Computed values

zinc-blende ZnS (F-43m), Bi on Zn's site; DD-RSH-CAM (remark: spin-orbit coupling matters here, and is left out); (+/0) donor level above the valence band 2.86 eV; (+/0) donor level below the conduction band 1.24 eV; (0/−) acceptor level above the valence band 3.49 eV; (0/−) acceptor level below the conduction band 0.61 eV
rhombohedral Sb2Te3 (R-3m), Nb on Sb's site; DD-RSH-CAM (remark: an unsure finite-size correction; spin-orbit coupling matters here, and is left out; less sure for a partly filled d or f shell; a charge may not be stable; this method missed its lab check); (+/0) donor level above the valence band 0.00 eV; (+/0) donor level below the conduction band 0.28 eV
ZnTe (F-43m), Al on Zn's site next to Al on Zn's site, in its lowest form at each charge; r2SCAN (remark: the pair may not be bound; not checked against measurements); (2+/0) transition level above the valence band 1.44 eV; pressure coefficient of the (+2/0) transition level relative to the valence band maximum -25 meV/GPa; pressure derivative of the (+2/0) level depth below the conduction-band minimum 126 meV/GPa
cubic ordered AlSb0.75As0.25 (P-43m), interstitial Cu (Cu_i), atomically ordered alloy; HSE06 (remark: a lower state may be missing; spin-orbit coupling matters here, and is left out; less sure for a partly filled d or f shell; this method missed its lab check); (+/0) donor level above the valence band 1.26 eV; (+/0) donor level below the conduction band 0.17 eV
cubic Y2O3 (Ia-3), Si on Y's site, on the Y site with 6 O neighbours at a mean 2.28 Å, net spin 1 μB at charge 0 and 0 μB at charge -1, in a metastable form at charge 0; DD-r2SCAN (remark: it has rearranged away from the named sites; one charge is never the lowest (negative U)); (0/−) acceptor level above the valence band 4.60 eV; (0/−) acceptor level below the conduction band 2.21 eV
4H-SiC, N–P defect pair (N_i–P_Si), most stable configuration of each charge state; DD-r2SCAN (remark: the pair may not be bound; not checked against measurements); (2+/+) double donor level above the valence band 0.16 eV; pressure coefficient of the (+2/+1) transition level relative to the valence band maximum 3 meV/GPa; pressure derivative of the (+2/+1) level depth below the conduction-band minimum 0 meV/GPa
Si, Te–Ga defect pair (Te_Si–Ga_Si), total magnetic moment 0 μB for q = +1 and 1 μB for q = 0; HISS (remark: depends on the cell's size; this method missed its lab check); (+/0) donor level above the valence band 1.37 eV; (+/0) donor level below the conduction band 0.05 eV
GaAl3P4 (P-43m), Nb on Al's site, an ordered alloy; r2SCAN with HSE06 band edges (remark: less sure for a partly filled d or f shell); (2+/+) double donor level above the valence band 0.40 eV; (2+/+) double donor level below the conduction band 1.90 eV; (+/0) donor level above the valence band 1.02 eV; (+/0) donor level below the conduction band 1.28 eV
zinc-blende CdTe (F-43m), Pd on Cd's site, net spin 2 μB at charge 0 and 1 μB at charge -1; DD-r2SCAN; (0/−) acceptor level above the valence band 0.92 eV; (0/−) acceptor level below the conduction band 0.88 eV
beta-Ga2O3, vacancy–Zn defect pair (V_O–Zn_Ga), most stable configuration of each charge state; DD-r2SCAN (remark: its two charges lie on unlike sites or axes; not checked against measurements); (+/−) transition level above the valence band 3.86 eV; pressure coefficient of the (+1/-1) transition level relative to the valence band maximum -14 meV/GPa; pressure derivative of the (+1/-1) level depth below the conduction-band minimum 58 meV/GPa
rhombohedral Bi2Se3 (R-3m), B on Se's site, on the 3a site with 6 Bi neighbours at a mean 3.07 Å; HSE06 (remark: spin-orbit coupling matters here, and is left out; an unsure finite-size correction; this method missed its lab check); (5+/3+) transition level above the valence band 0.55 eV; (5+/3+) transition level below the conduction band 0.29 eV
AlN, Tc incorporated on the Al sublattice (Tc_Al), total magnetic moment 1 μB for q = +1 and 0 μB for q = 0; r2SCAN (remark: this method missed its lab check); (+/0) donor level above the valence band 2.41 eV; (+/0) donor level below the conduction band 2.50 eV
GaN, Be–Mn defect pair (Be_i–Mn_Ga), most stable configuration of each charge state; HSE06 (remark: not checked against measurements); (2+/+) double donor level above the valence band 0.75 eV; pressure coefficient of the (+2/+1) transition level relative to the valence band maximum 2 meV/GPa; pressure derivative of the (+2/+1) level depth below the conduction-band minimum 36 meV/GPa
Cl substituting for an inner S atom in freestanding single-layer TiS3; rev-vdW-DF2 (remark: depends on the cell's size; a carrier spreads over the cell; such values missed their lab check); (+/0) donor level above the valence band 0.00 eV; (+/0) donor level below the conduction band 0.30 eV; ε(+1/0) − E_vac -5.58 eV
cubic La2O3 (Ia-3), Pb incorporated on the La sublattice (Pb_La), site 8a, first coordination shell 6 × O, average site–O distance 2.45 Å; r2SCAN with HSE06 band edges (remark: spin-orbit coupling matters here, and is left out; r2SCAN misplaces the host's 4f levels; the host's gap may be too narrow; this method missed its lab check); (+/−) transition level above the valence band 2.02 eV; (+/−) transition level below the conduction band 2.90 eV
BN (F-43m), interstitial Ta; r2SCAN with HSE06 band edges (remark: a lower state may be missing; not converged with the cell's size; spin-orbit coupling matters here, and is left out; less sure for a partly filled d or f shell; the host's gap may be too narrow; the guest may have taken a host atom's site); (+/0) donor level above the valence band 3.72 eV; (+/0) donor level below the conduction band 2.07 eV; (0/−) acceptor level above the valence band 5.60 eV; (0/−) acceptor level below the conduction band 0.19 eV